Calculated properties

SCAN run on trigonal Cd3 S1 Se1 Te1 (P3m1, No. 156) (remark: doubtful: the gap is so narrow that the bands may be inverted) finished: electron band mass = 0.08 mₑ
DFT-PBE run on CdZnSnO4 (Pmma), -0.8% biaxial strain in the (001) plane finished: electron band mass = 0.15 mₑ
GLLB-SC run on monoclinic Al2 As3 Ga1 In3 P3 (Cm, No. 8) finished: electron band mass = 0.11 mₑ
DFT (LDA) run on orthorhombic Hf2 O6 Sn1 Sr1 (Amm2, No. 38) (remark: doubtful) finished: electron band mass = 1.23 mₑ
DFT-r2SCAN run on monoclinic In1 N2 Sc1 (C2/m, No. 12), +4.5% biaxial strain in the (001) plane, other dimensions held finished: electron band mass = 0.14 mₑ
PBE+D3(BJ) run on trigonal Al2 As6 Ga3 In1 (P31m, No. 157), +1.6% biaxial strain in the (0001) plane, other dimensions held finished: electron band mass = 0.03 mₑ
DFT-PBEsol run on Ge1 Hf2 O6 Sn1, sheet, +1.5% biaxial strain in its plane finished: electron band mass = 1.09 mₑ
DFT (LDA) run on SnSi4C5 (Imm2), -1% biaxial strain in the (001) plane finished: electron band mass = 0.30 mₑ
DFT-PBEsol run on rhombohedral As1 Ga4 In1 P4 (R3m, No. 160) finished: electron band mass = 0.10 mₑ
DFT-PBE run on orthorhombic As1 Cu1 K2 (Cmcm, No. 63), at 1.5 GPa finished: electron band mass = 0.39 mₑ
vdW-DF-cx run on trigonal In1 O3 Sc1 (P3m1, No. 156), +2.4% biaxial strain in the (11-20) plane finished: electron band mass = 0.33 mₑ
DFT-PBEsol run on rhombohedral Ba1 Ga2 O6 Zr1 (R32, No. 155) finished: electron band mass = 0.62 mₑ
DFT-PBE run on wurtzite boron phosphide finished: electron band mass = 0.35 mₑ [measured: BP (zincblende, F-43m): electron mass = 0.67 m_e (300 K)]
WC run on trigonal Al3 B1 N6 Y2 (P3m1, No. 156) finished: electron band mass = 0.24 mₑ
DFT (LDA) run on orthorhombic Al1 B3 N4 (Amm2, No. 38), at 1 GPa finished: electron band mass = 0.79 mₑ
GFN1-xTB (tight binding) run on tetragonal Hf1 N8 Si5 (I-4, No. 82) finished: electron band mass = 4.35 mₑ
DFT-PBE run on rhombohedral Al5 N6 Sc1 (R32, No. 155) (remark: doubtful) finished: electron band mass = 0.71 mₑ
DFT-PBEsol run on trigonal Ge1 Si3 (P3m1, No. 156) finished: electron band mass = 0.23 mₑ
DFT-PBE run on Pb6SnTe7 (R-3) (remark: doubtful) finished: electron band mass = 0.12 mₑ
DFT-r2SCAN run on monoclinic Nb1 O10 Ta3 (Pm, No. 6), +1.2% biaxial strain in the (001) plane finished: electron band mass = 0.74 mₑ
DFT-PBEsol run on tetragonal Ba1 Hf1 O6 Sr1 Ti1 (P4/nmm, No. 129), -1.5% biaxial strain in the (001) plane (remark: doubtful) finished: electron band mass = 0.63 mₑ
RPBE run on Cs2PbSnCl6 (P4/m) finished: electron band mass = 0.29 mₑ
DFT-r2SCAN run on VTaO4 (Cmc21) (remark: not the ground state) finished: electron band mass = 1.66 mₑ
r²SCAN+D3(BJ)-ATM run on monoclinic Ge1 O8 Si2 Sn1 (Pm, No. 6), +0.75% biaxial strain in the (001) plane finished: electron band mass = 0.35 mₑ
DFT-r2SCAN run on CdSnPbCl6 (P312) finished: electron band mass = 0.39 mₑ
DFT-PBE run on Bi2ScIn3Sb2Te12, sheet, +3% biaxial strain in its plane (remark: doubtful: the gap is so narrow that the bands may be inverted) finished: electron band mass = 0.23 mₑ
DFT-PBE run on rhombohedral Li2 Nb1 O6 Ta1 (R-3, No. 148) finished: electron band mass = 0.63 mₑ
DFT (LDA) run on cubic lead zirconate finished: electron band mass = 0.27 mₑ
DFT-PBE run on cubic tungsten dinitride (Fd-3m, No. 227) finished: electron band mass = 0.15 mₑ
r²SCAN+D3(BJ) run on tetragonal Al1 B1 N2 (P-4m2, No. 115) finished: electron band mass = 0.40 mₑ
DFT-PBEsol run on rhombohedral Al2 La1 O6 Y1 (R32, No. 155) finished: electron band mass = 1.25 mₑ
vdW-DF-cx run on monoclinic In2 N4 Sc1 Y1 (Cm, No. 8), +4.5% shear strain between [001] and [010] finished: electron band mass = 0.15 mₑ